According to WC, monoclinic ordered Hf$_{0.25}$Ti$_{0.75}$Si (Pm) (-4.5% uniaxial strain along [100], other dimensions held) has a density of electronic states g(E) within roughly 0.2 eV on either side of the Fermi level of 0.259 states/eV per atom.